Calculated properties

1. ε-Au$_{3}$In: r2SCAN average Bader volume per Au atom 19.4 Å³, average Bader volume per In atom 15.3 Å³
2. NaLi5F6 [C2/m]: r2SCAN average Bader volume per Na atom 6.7 Å³, average Bader volume per Li atom 2.9 Å³, average Bader volume per F atom 13.9 Å³
3. tetragonal Ba$_{5}$Si$_{2}$Sb [I4/mcm]: r2SCAN average Bader volume per Ba atom 33.4 Å³, average Bader volume per Si atom 40.9 Å³, average Bader volume per Sb atom 58.1 Å³
4. monoclinic Ba$_{3}$PbI$_{2}$ [C2/c]: r2SCAN+rVV10 average Bader volume per Ba atom 32.2 Å³, average Bader volume per Pb atom 65.5 Å³, average Bader volume per I atom 54.7 Å³
5. monoclinic Pd$_{2}$HfTe$_{3}$ [P2$_{1}$/m]: r2SCAN+rVV10 average Bader volume per Pd atom 19.3 Å³, average Bader volume per Hf atom 14.2 Å³, average Bader volume per Te atom 33.4 Å³
6. monoclinic Na$_{2}$Al$_{2}$Sb$_{3}$ [P2$_{1}$/c]: r2SCAN+rVV10 average Bader volume per Na atom 10.9 Å³, average Bader volume per Al atom 10.7 Å³, average Bader volume per Sb atom 50.4 Å³
7. Ca2ZnSi2O7 [P-421m]: r2SCAN average Bader volume per Ca atom 12.4 Å³, average Bader volume per Zn atom 10.0 Å³, average Bader volume per Si atom 2.9 Å³, average Bader volume per O atom 15.9 Å³
8. monoclinic Na$_{4}$SnSi$_{2}$Se$_{6}$ [C2]: r2SCAN average Bader volume per Na atom 9.9 Å³, average Bader volume per Sn atom 25.1 Å³, average Bader volume per Si atom 10.8 Å³, average Bader volume per Se atom 39.7 Å³
9. tetragonal Cu$_{4}$HfTe$_{4}$ [I$\bar{4}$2m]: r2SCAN+rVV10 average Bader volume per Cu atom 16.5 Å³, average Bader volume per Hf atom 15.1 Å³, average Bader volume per Te atom 34.1 Å³
10. orthorhombic SrCaV$_{2}$O$_{6}$ [Pmc2$_{1}$]: r2SCAN+U average Bader volume per Sr atom 14.8 Å³, average Bader volume per Ca atom 11.5 Å³, average Bader volume per V atom 6.7 Å³, average Bader volume per O atom 12.0 Å³
11. tetragonal TiTaMn$_{2}$Ir$_{2}$Al$_{2}$ [P$\bar{4}$m2]: r2SCAN average Bader volume per Ti atom 8.9 Å³, average Bader volume per Ta atom 12.6 Å³, average Bader volume per Mn atom 13.6 Å³, average Bader volume per Ir atom 25.3 Å³, average Bader volume per Al atom 5.5 Å³
12. tetragonal Co$_{2}$RhGa$_{4}$ [I4/mmm]: r2SCAN average Bader volume per Co atom 12.9 Å³, average Bader volume per Rh atom 17.2 Å³, average Bader volume per Ga atom 13.4 Å³